Simulation summary

Crystal & Space group & Case & experimental value & Theory & Remark & Theoretical band gap [eV] \\
\hline
beta-Si3N4 & P63/m & - & Si3N4 (amorphous): band gap 5.0 eV (298 K) & WC & - & 4.12 \\
Zr$_{2}$Sn$_{2}$SSe$_{7}$ & P3m1 & lattice parameters set to Sn$_{2}$Pt$_{2}$SSe$_{7}$ values & - & HSEsol & doubtful: the step to a band edge, which was taken from another method's bands, may not hold here & 0.48 \\